DFT results

Calculations on ZrTiSe2H2Br2 (R3m) (2 + 2 superlattice) with rev-vdW-DF2 yield a me* of 1.92 m_0. With HSE, we obtain for In₃AsSb₂ (F222) a mean atomic volume of 25.7 Å3/atom.